DFT results

crystal; symmetry; functional; remark; result
CO2 phase V; -; r²SCAN+rVV10; -; "self-trapping energy for holes 0.68 eV; separation between the STH level and the top of the valence band 2.31 eV"
Sr2AlNbO6; Fm-3m; DFT-r2SCAN; -; "self-trapping energy for holes 0.22 eV; separation between the STH level and the top of the valence band 1.07 eV"
keatite SiO2; -; DFT-r2SCAN; -; "self-trapping energy for holes 0.77 eV; separation between the STH level and the top of the valence band 2.20 eV"
orthorhombic TlF3; Pnma, No. 62; DFT-r2SCAN; -; "self-trapping energy for holes 1.21 eV; separation between the STH level and the top of the valence band 3.10 eV"
orthorhombic Rb2CuCl3; Pnma, No. 62; DFT-r2SCAN; -; "self-trapping energy for holes 0.61 eV; separation between the STH level and the top of the valence band 1.42 eV"
rhombohedral CaLaBiHfO6; R3, No. 146; DFT-r2SCAN; -; "self-trapping energy for holes 0.80 eV; separation between the STH level and the top of the valence band 1.74 eV"
Li2ZnSiS4; Pc; DFT-r2SCAN; -; "self-trapping energy for holes 0.18 eV; separation between the STH level and the top of the valence band 1.14 eV"
tetragonal Al2WO6; P4_2/mnm, No. 136; DFT-r2SCAN; -; "self-trapping energy for holes 0.26 eV; separation between the STH level and the top of the valence band 1.54 eV"
cubic Dy3SbO6; I2_13, No. 199; DFT-r2SCAN; -; "self-trapping energy for holes 0.87 eV; separation between the STH level and the top of the valence band 2.00 eV"
trigonal Li2MgO2; P-3m1, No. 164; DFT-r2SCAN; -; "self-trapping energy for holes 0.44 eV; separation between the STH level and the top of the valence band 1.45 eV"
trigonal H2Si2C2O; P-3m1, No. 164; r²SCAN+rVV10; no self-trapped carrier was found; self-trapping energy for holes 0.00 eV
pyrochlore Ho2Ti2O7; -; DFT-r2SCAN; -; "self-trapping energy for holes 0.41 eV; separation between the STH level and the top of the valence band 1.58 eV"